At the GGA-PBEsol level, the (110) surface of Pd7Al3 (C2/m) (11.6 Å film) shows a density of electronic states g(E) within roughly 0.2 eV on either side of the Fermi level of 0.360 states/eV per atom.
According to optPBE-vdW, the (11-20) surface of Nb2AuC (R3m) (9.4 Å film) has a density of electronic states g(E) within roughly 0.2 eV on either side of the Fermi level of 0.636 states/eV per atom.
At the HSE level, Ca1 P1 Pt1 (11-20) (P63/mmc) (d_slab = 6.0 Å) shows a density of electronic states g(E) within roughly 0.2 eV on either side of the Fermi level of 0.799 states/eV per atom.
At the r²SCAN level, Co1 In1 Sc2 (P4/mmm) shows a density of electronic states g(E) within roughly 0.2 eV on either side of the Fermi level of 0.424 states/eV per atom, an avg. Fermi velocity vF of 4.526 10⁵ m/s, a spin polarisation near the Fermi level of -0.51 % and a largest single-site spin moment (m_max) of 1.572 μB.